| Crystal | Symmetry | Case | Method | Remark | Result |
|---|---|---|---|---|---|
| KBe2BO3F2 | R32 | - | r2SCAN | without LO-TO splitting | highest zone-center phonon frequency 1313 cm⁻¹ |
| KNbTe$_{2}$ | #194 | - | LDA | - | theoretical smallest direct gap 0.818 eV |
| NbVNi2 | Imma | - | WC | - | density of states within about 0.4 eV of the Fermi level 0.875 states/eV per atom |
| ScIn$_{2}$N$_{3}$ | #164 | (0001) in-plane biaxial strain of -1.5% | r2SCAN | - | strain normal to the (0001) plane 0.790 % |
| Ta$_{2}$HfSi$_{2}$C$_{5}$ | #156 | - | PET-MAD-S 1.6 (machine-learned potential) | without LO-TO splitting | highest zone-center phonon frequency 818 cm⁻¹ |
| Cs$_{2}$Ca$_{2}$AsSb | #99 | - | vdW-DF | - | formation energy -1.05 eV per atom |
| Pt2CuIn | I4/mmm | - | SCAN+rVV10 | - | formation energy -0.45 eV per atom |
| In2S3 | C2/m | +2% biaxial strain in the (001) plane | r2SCAN | - | longest distance from S to its first shell of neighbours 2.848 Å; strain normal to the (001) plane -1.029 % |